r2SCAN predicts that Mn on Ga's site at the threading screw (c-type) dislocation in GaN (P63mc) (Burgers vector [0001], line along [0001], lowest core structure found, one defect per 10.4 Å of line) has a d_NN(Mn) at the dislocation core, q = +1 of 1.83 Å, a Löwdin atomic charge of Mn at the dislocation core (defect charge state +1) of 1.14 e, a Hirshfeld moment on the Mn atom at the dislocation core (q = +1) of 2.90 μB, a distance r from the core center, most stable site, charge state +1 of 1.6 Å and a ΔV/V (Voronoi) of its most favorable site in the clean core (q = +1) of 7.6 %.
r2SCAN gives manganese on the gallium sublattice at the Ga-core 30° Shockley partial dislocation in gallium arsenide (F4̄3m) (Burgers vector 1/6⟨112⟩, line along ⟨110⟩, glide plane (111), core structure: glide set, with its core atoms paired along the line, one defect per 16.0 Å of line) a d_NN(Mn) at the dislocation core, q = -1 of 2.51 Å, a Löwdin atomic charge of Mn at the dislocation core (defect charge state -1) of 1.08 e, a Hirshfeld moment on the Mn atom at the dislocation core (q = -1) of 4.40 μB, a distance r from the core center, most stable site, charge state -1 of 3.3 Å and a ΔV/V (Voronoi) of its most favorable site in the clean core (q = -1) of 5.0 %.
PBEsol gives Mn on Ti's site at the prismatic ⟨a⟩ edge dislocation in Ti (P63/mmc) (Burgers vector 1/3⟨11-20⟩, line along [0001], glide plane (1-100), one defect per 9.2 Å of line) a shortest interatomic distance to Mn in the bulk crystal of 2.79 Å, a Löwdin partial charge of Mn in bulk material of 0.32 e and a Hirshfeld-projected atomic moment of manganese at a bulk site, away from the dislocation of 2.70 μB.
PBEsol gives Mn on Ir's site at the 1/2⟨110⟩ 60° dislocation in Ir (Fm-3m) (Burgers vector 1/2⟨110⟩, line along ⟨110⟩, glide plane (111), one defect per 8.1 Å of line) a shortest interatomic distance to Mn in the bulk crystal of 2.68 Å, a Löwdin partial charge of Mn in bulk material of 0.41 e and a Hirshfeld-projected atomic moment of manganese at a bulk site, away from the dislocation of 2.26 μB.
PBEsol gives Mn_Mo at a ⟨100⟩-type edge dislocation in molybdenum (Im3̄m) (b = ⟨100⟩, line direction ⟨011⟩, slip plane (011), defect spacing of 8.9 Å along the line) a shortest interatomic distance to Mn in the bulk crystal of 2.7 Å, a Löwdin partial charge of Mn in bulk material of 0.42 e and a Hirshfeld-projected atomic moment of manganese at a bulk site, away from the dislocation of 2.05 μB.
RPBE predicts that Mn solute substituting for Fe at the edge dislocation with Burgers vector 1/2⟨111⟩ in iron (Im3̄m) (b = 1/2⟨111⟩, ξ ∥ ⟨112⟩, (110) glide plane, defect repeated periodically every 7.0 Å along the line) has a shortest interatomic distance to Mn in the bulk crystal of 2.49 Å and a Löwdin partial charge of Mn in bulk material of 0.31 e.
r2SCAN predicts that an extra Mn atom in amorphous SiO2 (charge +1, mean over cells' lowest sites) (remark: this method missed its lab check; a learned potential made the glass) has a separation of the manganese atom from its closest neighbor of 2.24 Å.
PBEsol predicts that Mn on Cu's site at the 1/2⟨110⟩ 60° dislocation in Cu (Fm-3m) (Burgers vector 1/2⟨110⟩, line along ⟨110⟩, glide plane (111), one defect per 7.6 Å of line) has a distance between Mn and its closest neighboring atom at the core of 2.47 Å, a Loewdin partial charge of the manganese atom at the dislocation core of 0.25 e, a Hirshfeld magnetic moment of Mn at the dislocation core of 3.54 μB, a lowest-energy site to core center distance of 3.5 Å and an excess Voronoi cell volume at its preferred segregation site in the solute-free core of 5.9 %.
PBEsol gives Mn on Rh's site at the 1/2⟨110⟩ 60° dislocation in Rh (Fm-3m) (Burgers vector 1/2⟨110⟩, line along ⟨110⟩, glide plane (111), one defect per 8.0 Å of line) a shortest interatomic distance to Mn in the bulk crystal of 2.65 Å, a Löwdin partial charge of Mn in bulk material of 0.50 e and a Hirshfeld-projected atomic moment of manganese at a bulk site, away from the dislocation of 2.68 μB.
RPBE gives manganese solute on a cobalt site at an edge ⟨a⟩ dislocation on the basal plane of cobalt (P6₃/mmc) (dislocation with 1/3⟨11-20⟩ Burgers vector on the (0001) slip plane, line parallel to ⟨1-100⟩, supercell length 8.7 Å per defect along the line) a shortest interatomic distance to Mn in the bulk crystal of 2.51 Å and a Löwdin partial charge of Mn in bulk material of 0.36 e.
PBEsol gives Mn solute substituting for W at the edge dislocation with Burgers vector 1/2⟨111⟩ in tungsten (Im3̄m) (b = 1/2⟨111⟩, ξ ∥ ⟨112⟩, (110) glide plane, defect repeated periodically every 7.7 Å along the line) a shortest interatomic distance to Mn in the bulk crystal of 2.71 Å, a Löwdin partial charge of Mn in bulk material of 0.44 e and a Hirshfeld-projected atomic moment of manganese at a bulk site, away from the dislocation of 1.92 μB.